Computed values

crystal & system & theory & remark & result \\
\hline
single Au atom on freestanding monolayer h-BN with one N vacancy & at the transition state for crossing the sheet & r2SCAN+rVV10 & - & height above the sheet's mid-plane -1.07 Å; Bader charge of Au -0.45 e; Hirshfeld moment of Au 0.00 μB; net spin moment 0 μB; shortest Au-B distance 2.01 Å; shortest Au-N distance 2.21 Å \\
amorphous InGaZnO4 of low density (5.53 g/cm³) & In atom (bonded to 6 O at 2.09 to 2.43 Å), defect-free, quenched sample 4 & HSE06 on r2SCAN geometries & such values missed their lab check, which had only other elements; a learned potential made the glass & quadrupole coupling C_Q of ¹¹⁵In 234 MHz \\